crystal; space group; theory; formation energy from the elements [eV per atom]; lab value
MnCu2; Fd-3m; DFT (PBE); 0.13; -
orthorhombic cesium tin fluoride (Cs4SnF6); Imm2; rVV10; -2.71; -
rhombohedral ErAl3(BO3)4; R32; r2SCAN0; -3.16; -
tetragonal BeP2O6; I-42d; r2SCAN meta-GGA; -2.50; -
SOCl2; P21/c; r2SCAN+D4; -0.67; -
orthorhombic UAl4 intermetallic; Imma; DFT (PBE); -0.11; formation enthalpy -29.8 kcal/mol (298 K, adiabatic calorimetry)
rhombohedral MgHf2Ta4Rh4 intermetallic; R-3m; DFT (PBE); -0.53; -
orthorhombic silver fluoride (AgF3); Cmmm; DFT (PBE); -0.95; -